Task: estimate the r2SCAN+D3(BJ) result for C6H3F5O3Se (P-1) (at 1 GPa).
Answer: longest Se bond length in the first coordination shell 1.958 angstrom

Q: What does GGA-PBEsol give for orthorhombic ordered Hf$_{0.5}$Zr$_{0.5}$OSe (No. 25) (at 10 GPa)?
A: The longest Se bond length in the first coordination shell is 2.695 angstrom and the volumetric strain is -8.167 %.

Q: What does rVV10 give for orthorhombic ordered ZrS$_{1.5}$Se$_{0.5}$ (No. 42) (at 8 GPa)?
A: The longest Se bond length in the first coordination shell is 2.378 angstrom and the volumetric strain is -7.070 %.

Q: What does HSE give for orthorhombic ordered MgTe$_{0.2}$Se$_{0.8}$ (No. 71)?
A: The longest Se bond length in the first coordination shell is 2.804 angstrom.

Q: What does r2SCAN+D3(BJ) give for monoclinic ordered In$_2$SSe$_{1.5}$Te$_{0.5}$ (No. 6) (at 3 GPa)?
A: The longest Se bond length in the first coordination shell is 2.672 angstrom and the volumetric strain is -8.075 %.

Q: What does r2SCAN+rVV10 give for monoclinic ordered MoS$_{0.5}$Se$_{1.5}$ (No. 8) (at 1.5 GPa)?
A: The longest Se bond length in the first coordination shell is 2.633 angstrom and the volumetric strain is -4.130 %.

Task: estimate the r2SCAN+rVV10 result for orthorhombic ordered SnS$_{0.75}$Se$_{0.25}$ (No. 38) (at 6 GPa).
Answer: longest Se bond length in the first coordination shell 2.880 angstrom and volumetric strain -10.76 %

Task: estimate the r2SCAN+rVV10 result for monoclinic MoSe$_2$ (No. 12) (at 2 GPa).
Answer: longest Se bond length in the first coordination shell 2.627 angstrom and volumetric strain -4.953 %